{"formula": "reaction Ru(C2H5)Cp(CO)2* → Ru(cyclo[CCHCHCHCH])(C2H5)(CO)2* + H* on Ru(0001) precovered with 7.5 H per nm²", "case": "slab cell with a surface area of 1.59 nm²", "xc": "harmonic transition-state theory on RPBE//rev-vdW-DF2", "remark": "may be too fast, as any rise to the separated fragments isn't counted", "log10 of the forward rate constant in s⁻¹ (200 °C)": 9.1, "log10 of the forward rate constant in s⁻¹ (300 °C)": 9.8, "log10 of the forward rate constant in s⁻¹ (400 °C)": 10.2, "log10 of the reaction probability per collision from the gas (300 °C, if the layer doesn't block it)": -9.7}
{"formula": "loss of one O atom from adsorbed MoOCl to the Mo(321) surface, leaving MoCl* and O*", "xc": "harmonic transition-state theory on rev-vdW-DF2", "remark": "this method missed its lab check on barriers", "log10 of the forward rate constant in s⁻¹ (200 °C)": 6.4, "log10 of the forward rate constant in s⁻¹ (300 °C)": 7.6, "log10 of the forward rate constant in s⁻¹ (400 °C)": 8.4, "log10 of the backward rate constant in s⁻¹ (300 °C, per site at unit coverages)": 6.1}
{"formula": "loss of one H atom from adsorbed CH3NHCH to the Rh(111) surface, leaving CH3NHC* and H*", "xc": "harmonic transition-state theory on r2SCAN+rVV10//rev-vdW-DF2", "remark": "the same calculation in rev-vdW-DF2 missed its lab check on barriers; the slab's lower magnetic state isn't used", "log10 of the forward rate constant in s⁻¹ (200 °C)": 10.2, "log10 of the forward rate constant in s⁻¹ (300 °C)": 10.9, "log10 of the forward rate constant in s⁻¹ (400 °C)": 11.4, "log10 of the backward rate constant in s⁻¹ (300 °C, per site at unit coverages)": 3.9}